Calculated properties

- Au₄ZrCs (P6/mmm): DFT-r2SCAN crystal density 10.42 g/cm³, cohesive energy 3.67 eV atom⁻¹, density of states at the Fermi energy 0.555 per eV per atom
- Li₂O (Fm-3m): DFT-r2SCAN crystal density 2.08 g/cm³, energy relative to the most stable decomposition products -734 meV atom⁻¹, cohesive energy 3.98 eV atom⁻¹ [experiment: density = 2.013 g/cm³ (CaF2 type), cohesive energy = 275.99 kcal/mol (single crystal, 0 K)]
- Sr₃LuP₃O₁₂ (R3c): DFT-r2SCAN crystal density 4.44 g/cm³, energy relative to the most stable decomposition products 50 meV atom⁻¹, cohesive energy 5.98 eV atom⁻¹
- ordered Mg₀.₂Hg₀.₄Cd₀.₄Te (I-4m2): DFT-r2SCAN crystal density 6.11 g/cm³, energy relative to the most stable decomposition products 1 meV atom⁻¹, cohesive energy 2.13 eV atom⁻¹
- NaLi3N (R3m): r2SCAN+rVV10 crystal density 1.19 g/cm³, energy relative to the most stable decomposition products 105 meV atom⁻¹, cohesive energy 2.42 eV atom⁻¹, density of states at the Fermi energy 0.14 per eV per atom
- CaPd2Be2 (I4/mmm): DFT-r2SCAN crystal density 5.70 g/cm³, energy relative to the most stable decomposition products 114 meV atom⁻¹, cohesive energy 4.02 eV atom⁻¹, density of states at the Fermi energy 0.29 per eV per atom
- Pd₂LiH₂ (I4/mmm): DFT-r2SCAN crystal density 7.60 g/cm³, energy relative to the most stable decomposition products 40 meV atom⁻¹, cohesive energy 3.17 eV atom⁻¹, density of states at the Fermi energy 0.18 per eV per atom
- LuF₃ (Pm-3m), NSP calculation: DFT-r2SCAN crystal density 4.89 g/cm³, cohesive energy 6.01 eV atom⁻¹ [experiment: LuF3 (Pnma): density = 8.3 g/cm³]
- SrCsAsO₄ (P2₁/m): DFT-r2SCAN crystal density 4.28 g/cm³, cohesive energy 4.63 eV atom⁻¹
- K2Ba2Pt (P63/mmc): DFT-r2SCAN crystal density 3.25 g/cm³, energy relative to the most stable decomposition products 108 meV atom⁻¹, cohesive energy 2.62 eV atom⁻¹, density of states at the Fermi energy 0.85 per eV per atom
- KNbO₄H₂ (Ama2): DFT-r2SCAN crystal density 3.75 g/cm³, cohesive energy 5.02 eV atom⁻¹
- Sn₄Se₃I₂ (P-3m1): r2SCAN+rVV10 crystal density 5.74 g/cm³, energy relative to the most stable decomposition products 38 meV atom⁻¹, cohesive energy 3.22 eV atom⁻¹
- Li2BaCdAs2 (P21/c): r2SCAN+rVV10 crystal density 5.08 g/cm³, energy relative to the most stable decomposition products -12 meV atom⁻¹, cohesive energy 3.08 eV atom⁻¹
- TlRb₃Cl₄ (R-3m): r2SCAN+rVV10 crystal density 4.34 g/cm³, cohesive energy 3.27 eV atom⁻¹
- AgNbO3 (C2/m): DFT-r2SCAN crystal density 5.53 g/cm³, energy relative to the most stable decomposition products 20 meV atom⁻¹, cohesive energy 5.64 eV atom⁻¹ [experiment: AgNbO3 (phase not stated): density = 6.8 g/cm³ (theoretical (X-ray) density)]
- ZnBeSi2O6 (C2): DFT-r2SCAN crystal density 3.09 g/cm³, cohesive energy 5.89 eV atom⁻¹